DFT results

| formula | system | theory | remark | shortest bond length Si-O [Å] | longest bond length Si-O [Å] | bond length Si-O (to the adsorbate) [Å] |
|---|---|---|---|---|---|---|
| SiO2 (amorphous, dried, strained and exposed Si, free OH: 1.4/nm²) | surface Si atom (bonded to 3 O, and to O of the adsorbate; 1.3 Å below the adsorbate-free surface's top heavy atom) beside reacted MoOCl4 (inserted into a surface Si-O bond), surface concentration Γ = 0.69 nm⁻² | r2SCAN+rVV10 | one small patch, and a learned potential made the glass; the surface is metastable, as it has a lower form; other products may be lower | 1.61 | 1.64 | 1.65 |